DFT results

Q: What does HSE give for SrCaCu2N2 [P-4m2]?
A: The calculated minimum direct band gap is 1.01 eV.

Task: estimate the r²SCANh result for HfZnTeO₆ [P4₂nm].
Answer: calculated minimum direct band gap 4.17 eV and mass density 7.45 g/cc

Q: What does HSE give for SnRbAs [P6₃mc]?
A: The calculated minimum direct band gap is 0.71 eV.

Q: What does HSE give for SBr₂ [P2₁]?
A: The calculated minimum direct band gap is 2.13 eV.